Simulation summary

Crystal, Space group, Case, Theory, Calculated energy gap [eV], experimental value
monoclinic Cd3AlGaSnO8, "Cm, No. 8", +2% biaxial strain in the (010) plane, HSE06@PBE, 1.9, -
2H-SnS2, P-3m1, -1.6% biaxial strain in the (0001) plane, HSE06@PBE, 2.2, "unstrained SnS2 (P-3m1): band gap = 2.2 eV (298 K, direct)"
WSSe, -, two-dimensional (2D) nanosheet, DFT (PBEsol), 1.8, -
trigonal HfSSe, "P3m1, No. 156", -1.5% biaxial strain in the (0001) plane, GW (G0W0 from LDA), 0.8, -